DFT results

When AgTe2 [Pa-3, cubic] is calculated with DFT-r2SCAN, the volume is 29 Å³/atom. When La2MnVO6 [P21/c] is calculated with r2SCAN+U, the density is 6.37 g/cm³ and the energy above competing phases is -2 meV/atom. When Rb2Ac2SeS3 [Pm, monoclinic] is calculated with DD-r2SCANH with spin-orbit coupling, the excess of the least direct gap over the band gap by DD-r2SCANH is 0.03 eV. We ran DFT-r2SCAN on TaRuP [P-62m, hexagonal] (remark: the magnetic order is undecided) and found that its magnetic moment is 0.1 μB/atom. We ran r2SCAN+rVV10 on Rb2LiFeAs2 [P-4m2, tetragonal] and found that its formation energy is -0.5 eV/atom. When Lu3SeSF5 [P63mc] is calculated with r2SCAN+rVV10, the formation energy is -3.7 eV/atom. When Hg3Cl2 [I4/mmm, tetragonal] is calculated with DFT-HSE06, the calculated band gap is 2.4 eV. When LuBO3 [Pnma, orthorhombic] is calculated with DFT-HSE06, the calculated least direct gap is 6.72 eV.